First-principles data

SiH2I2* → SiH2I* + I* on the Si-terminated tetragonal WSi2(112) surface with 4.8 CH3/nm² preadsorbed, periodic surface cell of 1.24 square nanometres by harmonic transition-state theory on RPBE//rev-vdW-DF2 (remark: the barrier may be too high, as the path starts above the reactants' lowest state; the surface itself rearranges; the layer rearranges into a higher form than its reference, and a lower one may exist; the reactant is unbound in this method, so this means little) => log10 k_fwd (s⁻¹) at 200 °C -11.6, log10 k_fwd (s⁻¹) at 300 °C -7.4, log10 k_fwd (s⁻¹) at 400 °C -4.5
elementary step CH2CHCC* + O* → CHCHCC* + OH* on Rh(100) by harmonic transition-state theory on RPBE//rev-vdW-DF2 => log10 of the forward rate constant in s⁻¹ at 200 °C, per site at unit coverages 0.7, log10 of the forward rate constant in s⁻¹ at 300 °C, per site at unit coverages 2.8, log10 of the forward rate constant in s⁻¹ at 400 °C, per site at unit coverages 4.3, log10 of the reverse reaction rate per site in s⁻¹ at unit coverages and 300 °C 1.9
splitting of surface-bound HCOOH into surface-bound CHOH and one oxygen adatom on ruthenium (0001) precovered with methylcyclopentadienyl at an areal density of 1.9 nm⁻², periodic surface cell of 1.59 square nanometres by harmonic transition-state theory on optB88-vdW//rev-vdW-DF2 (remark: the same calculation in rev-vdW-DF2 missed its lab check on clean surfaces' barriers) => log10 k_fwd (s⁻¹) at 200 °C 4.4, log10 k_fwd (s⁻¹) at 300 °C 5.7, log10 k_fwd (s⁻¹) at 400 °C 6.7
conversion of surface-bound MoF6 and Si(CH3)3 into surface-bound MoF5 and SiF(CH3)3 on Mo(110) by harmonic transition-state theory on rev-vdW-DF2 (remark: this method missed its lab check on barriers; an adsorbed state has a lower form, perhaps behind a barrier; a lower minimum lies just before the saddle; only an estimate, as no saddle converged; further bonds break past the saddle) => log10 of the forward rate constant in s⁻¹ at 200 °C, per site at unit coverages 9.8, log10 of the forward rate constant in s⁻¹ at 300 °C, per site at unit coverages 10.2, log10 of the forward rate constant in s⁻¹ at 400 °C, per site at unit coverages 10.5
the reaction Ir(MeCp)(cod)* → Ir(MeCp)* + cod* on Ir(111) precovered with 0.6 (MeCp) per nm², 1.61 nm² cell, cod: 1,5-cyclooctadiene by harmonic transition-state theory on optB88-vdW//rev-vdW-DF2 (remark: the same calculation in rev-vdW-DF2 missed its lab check on clean surfaces' barriers; DFT didn't follow the whole path; may be too fast, as any rise to the separated fragments isn't counted) => log10 k_fwd (s⁻¹) at 200 °C -6.6, log10 k_fwd (s⁻¹) at 300 °C -3.1, log10 k_fwd (s⁻¹) at 400 °C -0.7, log10(s_r) at 300 °C, with s_r the reactive sticking coefficient without blocking by the layer -8.9
the reaction N2* → 2 N* on Al-terminated NiAl(100) by harmonic transition-state theory on optB88-vdW//rev-vdW-DF2 (remark: the same calculation in rev-vdW-DF2 missed its lab check on barriers) => log10 k_fwd (s⁻¹) at 200 °C 4.6, log10 k_fwd (s⁻¹) at 300 °C 6.1, log10 k_fwd (s⁻¹) at 400 °C 7.1, log10 of the reverse reaction rate per site in s⁻¹ at unit coverages and 300 °C -12.6, base-10 logarithm of the reactive sticking coefficient at 300 °C -1.3
the reaction SiH3N(CH3)2* → SiH2N(CH3)2* + H* on Si-terminated tetragonal MoSi2(112) precovered with 1.8 C6H6 per nm², 1.65 nm² cell by harmonic transition-state theory on RPBE//rev-vdW-DF2 (remark: an adsorbed state may be short-lived; the barrier may be too high, as the path starts above the reactants' lowest state; may be too fast, as any rise to the separated fragments isn't counted; the reactant is unbound in this method, so this means little) => log10 k_fwd (s⁻¹) at 200 °C 11.3, log10 k_fwd (s⁻¹) at 300 °C 11.7, log10 k_fwd (s⁻¹) at 400 °C 12.1
reaction Sc(Me-amd)Cp2* → Sc(cyclo[CCHCHCHCH])(Me-amd)(Cp)* + H* on Sc/Si-terminated ScSi(010) (axes c < a < b), Me-amd: N,N'-dimethylacetamidinate by harmonic transition-state theory on rev-vdW-DF2 (remark: this method missed its lab check on barriers; an adsorbate's ring lies on the surface, and has nearly left its metal) => log10 k_fwd (s⁻¹) at 200 °C 5.0, log10 k_fwd (s⁻¹) at 300 °C 6.5, log10 k_fwd (s⁻¹) at 400 °C 7.5, log10 of the reverse reaction rate per site in s⁻¹ at unit coverages and 300 °C 3.0
decomposition of Co(CH2CHCH2)(CO)3* to Co(CH2CHCH)(CO)3* + H* over Co/Si-terminated CoSi(100) in the presence of coadsorbed N(CH3)2 (2.6 nm⁻²), periodic surface cell of 1.56 square nanometres by harmonic transition-state theory on RPBE//rev-vdW-DF2 (remark: an adsorbed state may be short-lived; may be too fast, as any rise to the separated fragments isn't counted; the reactant is unbound in this method, so this means little) => log10 k_fwd (s⁻¹) at 200 °C 10.4, log10 k_fwd (s⁻¹) at 300 °C 11.0, log10 k_fwd (s⁻¹) at 400 °C 11.4
reaction AlH3(N(CH3)3)* → AlH3* + N(CH3)3* on Al-terminated RuAl(100) precovered with 13.0 F per nm², periodic surface cell of 1.07 square nanometres by harmonic transition-state theory on rev-vdW-DF2 (remark: this method missed its lab check on clean surfaces' barriers; the layer rearranges into a higher form than its reference, and a lower one may exist; an adsorbed state may be short-lived; the surface itself rearranges; only an estimate, as no saddle converged; may be too fast, as any rise to the separated fragments isn't counted) => log10 k_fwd (s⁻¹) at 200 °C -1.6, log10 k_fwd (s⁻¹) at 300 °C 1.0, log10 k_fwd (s⁻¹) at 400 °C 2.8
the reaction SiH3Cl* → SiH3* + Cl* on Ni/Si-terminated NiSi(111) precovered with 1.3 iPr-amd per nm², 1.54 nm² cell, iPr-amd: N,N'-diisopropylacetamidinate by harmonic transition-state theory on r2SCAN+rVV10//rev-vdW-DF2 (remark: the same calculation in rev-vdW-DF2 missed its lab check on clean surfaces' barriers; an adsorbed state may be short-lived; only an estimate, as no saddle converged) => log10 k_fwd (s⁻¹) at 200 °C 11.8, log10 k_fwd (s⁻¹) at 300 °C 11.7, log10 k_fwd (s⁻¹) at 400 °C 11.7
the reaction SiH2I2* → SiHI2* + H* on Ni-terminated δ-Ni2Si(100) (axes b < a < c) precovered with 22.9 Ni per nm², 1.05 nm² cell by harmonic transition-state theory on r2SCAN+rVV10//rev-vdW-DF2 (remark: the same calculation in rev-vdW-DF2 missed its lab check on clean surfaces' barriers; may include the slab's own magnetism; it may split as it lands; the saddle is mainly another motion than the bond's breaking; further bonds break past the saddle) => log10 k_fwd (s⁻¹) at 200 °C 11.5, log10 k_fwd (s⁻¹) at 300 °C 11.6, log10 k_fwd (s⁻¹) at 400 °C 11.8
the reaction SiHF* → SiF* + H* on Co/Si-terminated CoSi2(110) by harmonic transition-state theory on optB88-vdW//rev-vdW-DF2 (remark: the same calculation in rev-vdW-DF2 missed its lab check on barriers) => log10 k_fwd (s⁻¹) at 200 °C 9.8, log10 k_fwd (s⁻¹) at 300 °C 10.3, log10 k_fwd (s⁻¹) at 400 °C 10.6, log10 of the reverse reaction rate per site in s⁻¹ at unit coverages and 300 °C 8.0
Rh(CH2CHCH2)(CO)2* → Rh(CO)2* + CH2CHCH2* on CH3-precovered (5.9 nm⁻²) Al/Rh-terminated RhAl(110), periodic surface cell of 1.01 square nanometres by harmonic transition-state theory on RPBE//rev-vdW-DF2 (remark: the barrier may be too high, as the path starts above the reactants' lowest state; the layer rearranges into a higher form than its reference, and a lower one may exist; the saddle is mainly another motion than the bond's breaking; may be too fast, as any rise to the separated fragments isn't counted; the reactant is unbound in this method, so this means little) => log10 k_fwd (s⁻¹) at 200 °C -9.0, log10 k_fwd (s⁻¹) at 300 °C -5.2, log10 k_fwd (s⁻¹) at 400 °C -2.4
loss of one I atom from adsorbed SiI3CH3 to the Si/Ti-terminated Ti5Si3(0001) surface, leaving SiI2CH3* and I* by harmonic transition-state theory on optB88-vdW//rev-vdW-DF2 (remark: the same calculation in rev-vdW-DF2 missed its lab check on barriers; the program warned about an electronic state; it probably has a faster way to split; DFT didn't follow the whole path) => log10 k_fwd (s⁻¹) at 200 °C 10.6, log10 k_fwd (s⁻¹) at 300 °C 10.9, log10 k_fwd (s⁻¹) at 400 °C 11.2, log10 of the reverse reaction rate per site in s⁻¹ at unit coverages and 300 °C -17.3, base-10 logarithm of the reactive sticking coefficient at 300 °C 0.0
surface reaction SiIOCH(CH3)2_ads → SiOCH(CH3)2_ads + I_ads on C54-type TiSi2(131) terminated by both Si and Ti atoms (axis convention a < b < c) by harmonic transition-state theory on rev-vdW-DF2 (remark: this method missed its lab check on barriers) => log10 k_fwd (s⁻¹) at 200 °C 12.1, log10 k_fwd (s⁻¹) at 300 °C 12.1, log10 k_fwd (s⁻¹) at 400 °C 12.2, log10 of the reverse reaction rate per site in s⁻¹ at unit coverages and 300 °C 8.6